DFT results

With r²SCAN, we obtain for PtCu4Au3 intermetallic (I4/mmm) an absorption of a small sphere in water (400 to 700 nm) of 23 μm²/μm³ and an absorption of a small sphere in water (700 to 1350 nm) of 3.9 μm²/μm³.
Calculations on La3SnO (C2/m) with r2SCAN+rVV10 yield an absorption of a small sphere in water (400 to 700 nm) of 21 μm²/μm³ and an absorption of a small sphere in water (700 to 1350 nm) of 7.4 μm²/μm³.
Calculations on La2RuRh3As4 (lanthanum ruthenium rhodium arsenide) (P-4m2) with r²SCAN yield an absorption of a small sphere in water (400 to 700 nm) of 16 μm²/μm³ and an absorption of a small sphere in water (700 to 1350 nm) of 6.4 μm²/μm³.
Calculations on Y3MgPd2CuAl2 (Amm2) with r²SCAN yield an absorption of a small sphere in water (400 to 700 nm) of 19 μm²/μm³ and an absorption of a small sphere in water (700 to 1350 nm) of 6.4 μm²/μm³.
With r²SCAN, we obtain for Nb2NiB3 (niobium nickel boride) (Fmmm) an absorption of a small sphere in water (400 to 700 nm) of 11 μm²/μm³ and an absorption of a small sphere in water (700 to 1350 nm) of 5.3 μm²/μm³.
With r²SCAN, we obtain for Cu4GaSn (Cmcm) an absorption of a small sphere in water (400 to 700 nm) of 16 μm²/μm³ and an absorption of a small sphere in water (700 to 1350 nm) of 2.5 μm²/μm³.
With r²SCAN, we obtain for Pd2NiAl intermetallic (Fm-3m) an absorption of a small sphere in water (400 to 700 nm) of 17 μm²/μm³ and an absorption of a small sphere in water (700 to 1350 nm) of 7.3 μm²/μm³.
With r²SCAN, we obtain for Ba2Mg6AgGa intermetallic (R-3m) an absorption of a small sphere in water (400 to 700 nm) of 18 μm²/μm³ and an absorption of a small sphere in water (700 to 1350 nm) of 4.6 μm²/μm³.
Calculations on MgNi2In2 intermetallic (P21/m) with r²SCAN yield an absorption of a small sphere in water (400 to 700 nm) of 15 μm²/μm³ and an absorption of a small sphere in water (700 to 1350 nm) of 8.6 μm²/μm³.
Calculations on Ta3Mo13 intermetallic (Amm2) with r²SCAN yield an absorption of a small sphere in water (400 to 700 nm) of 9.7 μm²/μm³ and an absorption of a small sphere in water (700 to 1350 nm) of 4.0 μm²/μm³.
With r²SCAN, we obtain for ScNiRhPd intermetallic (Pmmm) an absorption of a small sphere in water (400 to 700 nm) of 10 μm²/μm³ and an absorption of a small sphere in water (700 to 1350 nm) of 5.7 μm²/μm³.
With r²SCAN, we obtain for Zr3Zn3C (Fd-3m) an absorption of a small sphere in water (400 to 700 nm) of 16 μm²/μm³ and an absorption of a small sphere in water (700 to 1350 nm) of 4.9 μm²/μm³.